First-principles data

Task: estimate the revPBE+D3(BJ) result for the (111) facet of Bi₃Sr [Pm3̄m] (film thickness 11.5 Å).
Answer: theoretical band gap 0.0 eV
In experiments on bulk Bi3Sr (L1_2, Pm-3m), the band gap is 0 eV (a metal, no gap).